When an O atom (neighbours Zn at 1.85 Å (which has 4 O), In at 2.01 Å (5 O), In at 2.08 Å (5 O)) in amorphous form of InGaZnO4 (pristine structure from quench run 4, 1 eV line broadening, absolute energy scale set by the measured peak of ZnO) is calculated with LAK with a full core hole on r²SCAN geometries (remark: not checked against measurements; a learned potential made the glass), the peak cross-section of the O K-edge absorption (1st of 3 peaks) is 0.96 Mb, the peak cross-section of the O K-edge absorption (2nd of 3 peaks) is 0.63 Mb and the peak cross-section of the O K-edge absorption (3rd of 3 peaks) is 0.50 Mb.